Calculated properties

3C-SiC [F-43m] / DFT (LDA) (remark: doubtful: it includes the strain energy of another functional's geometry) / energy relative to the P3m1 structure: -771.5 meV/atom